The (11-20) facet of AlFe3C (space group R-3m) (terminated by half a plane of Fe over FeAlC) was studied in r2SCAN, where its site-projected magnetic moment of the outermost Fe atoms equals 2.52 μ_B.